Computed values

monoclinic indium gallium nitride In5GaN6 (space group P2), Sn replacing In (Sn_{In}) (site 2 of 3), substituted fraction x = 1/10 by vdW-DF (remark: doubtful: it includes the strain energy of another functional's geometry) → substitutional energy 0.57 eV
In3Ga2AsSb4 (space group Imm2) by MACE-MPA-0+D3(BJ) (machine-learned potential) → K0 50 GPa
rhombohedral hafnium zirconium carbide Hf4Zr3C7 (space group R3m), neutral vacancy on the C sublattice (V_{C}) (site 1 of 7), calculated in a cell of 42 atoms by r²SCAN → DOS within ~0.4 eV of EF 0.135 states/eV per atom
Pd5Zn4Al (space group P4/mmm), (110) surface, 8.6 Å film by PBEsol → WF 4.82 eV
Zr2PdZn2 (space group P4/mbm), neutral Zr-on-Zn antisite, 30-atom cell by r2SCAN+SOC → DOS within ~0.4 eV of EF 0.648 states/eV per atom
monoclinic iron cobalt boride FeCo3B4 (space group Pm), Ga replacing Co (Ga_{Co}) (site 1 of 3), substituted fraction x = 1/12 by PBEsol+DMFT → largest long-lived d-shell local moment in the paramagnetic state 0.508 μ_B, max. instantaneous d moment 1.774 μ_B
InGaAl3P5 (space group Imm2), (100) surface, 5.9 Å film by PBEsol → conduction band minimum below the vacuum level 5.14 eV
monoclinic ordered Mg0.375Cd0.125Zn0.5S (space group Cm), neutral vacancy on the S sublattice (V_{S}) (site 8 of 8), pure-element reservoirs, 32-atom supercell by PBEsol → defect formation enthalpy ΔHf 3.18 eV
(11-20)-oriented rhombohedral SnGe8C surface (space group R3m), 7.9 Å slab by SOGGA → WF 4.46 eV
trigonal calcium manganese bromide Ca2MnBr6 (space group P-31m), neutral Ar interstitial (Ar_{i}), calculated in a cell of 27 atoms by HSE06 → calculated widest DOS gap near the Fermi level EF 4.848 eV, calculated energy separation between the highest filled and lowest empty states 4.848 eV, net spin magnetisation per cell 15 μ_B, maximum site-projected spin moment 4.563 μ_B
cubic strontium indate (SrIn2O4) (space group Fd-3m) by HSE06 → K0 131 GPa
trigonal Pt-Cu compound Pt2Cu (space group P3m1), Pd replacing Pt (Pd_{Pt}) (site 1 of 4), substituted fraction x = 1/24 by SOGGA11 (remark: doubtful: it includes the strain energy of another functional's geometry) → substitutional energy 0.05 eV
rhombohedral rubidium titanium chloride Rb3TiCl6 (space group R-3) by HISS → maximum site-projected spin moment 0.893 μ_B
trigonal manganese chromium oxide MnCr2O8 (space group P-3), 2D slab, number of layers: 1 by PBEsol+DMFT → largest long-lived d-shell local moment in the paramagnetic state 2.833 μ_B, max. instantaneous d moment 3.060 μ_B
rhombohedral HNiOF (space group R3m), Pd replacing Ni (Pd_{Ni}), substituted fraction x = 1/7 by PBEsol+DMFT → largest long-lived d-shell local moment in the paramagnetic state 1.904 μ_B, max. instantaneous d moment 1.929 μ_B
(100)-oriented monoclinic In-Sn-Bi compound InSn3Bi surface (space group P21/m), 7.7 Å slab by HSE06 → calculated electronic band gap 0.00 eV